gaseous Mo(NtBu)Me2, name: (tert-butylimido)dimethylmolybdenum by ωB97M-V//ωB97X-D3(BJ) => contribution of molybdenum 4d atomic orbitals to the molecular orbital that loses an electron on vertical ionization 66 %, contribution of molybdenum 5s atomic orbitals to the molecular orbital that loses an electron on vertical ionization 20 %, contribution of carbon 2p atomic orbitals to the molecular orbital that loses an electron on vertical ionization 9 %, r_rms of the orbital vacated on vertical ionisation 1.5 Å
gaseous Mo(O)HCl, name: chlorohydridooxomolybdenum by ωB97M-V//ωB97X-D3(BJ) => contribution of molybdenum 4d atomic orbitals to the molecular orbital that loses an electron on vertical ionization 63 %, contribution of molybdenum 5s atomic orbitals to the molecular orbital that loses an electron on vertical ionization 19 %, contribution of hydrogen 1s atomic orbitals to the molecular orbital that loses an electron on vertical ionization 7 %, contribution of oxygen 2p atomic orbitals to the molecular orbital that loses an electron on vertical ionization 5 %, r_rms of the orbital vacated on vertical ionisation 1.4 Å
gaseous MoCl(PMe3)2, name: chlorobis(trimethylphosphine)molybdenum by ωB97M-V//ωB97X-D3(BJ) => contribution of molybdenum 4d atomic orbitals to the molecular orbital that loses an electron on vertical ionization 63 %, contribution of molybdenum 5s atomic orbitals to the molecular orbital that loses an electron on vertical ionization 11 %, contribution of carbon 2p atomic orbitals to the molecular orbital that loses an electron on vertical ionization 7 %, contribution of phosphorus 3p atomic orbitals to the molecular orbital that loses an electron on vertical ionization 6 %, proportion of the orbital losing an electron on vertical ionization that is not described by the free atoms' occupied shells 5 %, r_rms of the orbital vacated on vertical ionisation 1.9 Å
gaseous MoCl5(SMe), name: pentachloro(methanethiolato)molybdenum by ωB97M-V//ωB97X-D3(BJ) (remark: spin-contaminated) => contribution of molybdenum 4d atomic orbitals to the molecular orbital that loses an electron on vertical ionization 61 %, contribution of chlorine 3p atomic orbitals to the molecular orbital that loses an electron on vertical ionization 36 %, r_rms of the orbital vacated on vertical ionisation 1.7 Å